SrHOBr (P63mc), on the lattice of SrHOCl | r2SCAN+D3(BJ) | theoretical band gap: 5.5 eV